Calculated properties

CoIr3Sb4Te4 (R3), +2.4% biaxial strain in the (0001) plane, other dimensions held by DFT (r2SCAN) (remark: without LO-TO splitting) => highest optical phonon frequency at Γ 215 cm-1
rhombohedral ordered CuS₀.₈Te₀.₂ (R3m, rhombohedral) by DFT (r2SCAN) (remark: without LO-TO splitting) => highest optical phonon frequency at Γ 345 cm-1
hexagonal HfSiC₂ (P6₃mc, hexagonal), at 2.5 GPa by DFT-PBEsol (remark: without LO-TO splitting) => highest optical phonon frequency at Γ 852 cm-1
Pb2ZnSnTe4 (P4mm) by DFT-PBEsol (remark: without LO-TO splitting) => highest optical phonon frequency at Γ 136 cm-1
MnP-type WP (Pnma, orthorhombic), +4.5% biaxial strain in the (001) plane by PET-OMAD-S (machine-learned potential) (remark: without LO-TO splitting) => highest optical phonon frequency at Γ 413 cm-1
tetragonal AgZnVO₄ (silver zinc vanadium oxide) (I-4, tetragonal), +1.6% biaxial strain in the (100) plane, other dimensions held by SevenNet-0 (machine-learned potential) (remark: without LO-TO splitting) => highest optical phonon frequency at Γ 794 cm-1
orthorhombic ReNiB₂ (rhenium nickel boride) (Amm2, orthorhombic) by DFT-PBEsol (remark: without LO-TO splitting) => highest optical phonon frequency at Γ 697 cm-1
hexagonal close-packed Ru by DFT-PBEsol (remark: without LO-TO splitting) => highest optical phonon frequency at Γ 267 cm-1
CaMg3La2 (P4/mmm) by MACE-MPA-0 (machine-learned potential) (remark: without LO-TO splitting) => highest optical phonon frequency at Γ 201 cm-1
trigonal Ga₂BP₃ (P3m1, trigonal), -1.5% biaxial strain in the (0001) plane by DFT-PBEsol (remark: without LO-TO splitting) => highest optical phonon frequency at Γ 719 cm-1
trigonal LaCoPoO₆ (P312, trigonal) by PET-MAD-S 1.6 (machine-learned potential) (remark: without LO-TO splitting) => highest optical phonon frequency at Γ 648 cm-1
hexagonal BaCdOSe (P6₃mc, hexagonal) by DFT (r2SCAN) (remark: without LO-TO splitting) => highest optical phonon frequency at Γ 512 cm-1